Computed values

At the rev-vdW-DF2 level, ordered Bi4Te0.5Se1.5S in Pm, #6 shows an alloy formation enthalpy from the R-3m parent compounds Bi4Se2S and Bi4Te2S of 1.961 meV/atom.